With HSE06 ΔSCF on r2SCAN geometries, we obtain for the metal atom (of those within 4 Å) whose 1s level changes most at an O vacancy (charge +2) in amorphous In-Ga-Zn-O (In:Ga:Zn = 1:1:4) (remark: not checked against measurements; a learned potential made the glass; some sites include a lasting rearrangement of the glass) a site-to-site variation (1σ) in the In 3d core-level shift across the 4 sites where the atom in question is In of 0.12 eV and a site-to-site variation (1σ) in the Zn 2p core-level shift across the 11 sites where the atom in question is Zn of 0.37 eV. Calculations on the reaction RhF2(OH)(g) + e⁻ → RhF(OH)(g) + F⁻(g) with PBE0-D3(BJ)//ωB97X-D3(BJ) (remark: not checked against measurements) yield a minimum energy thermochemically required for the reaction at 0 K of -0.26 eV.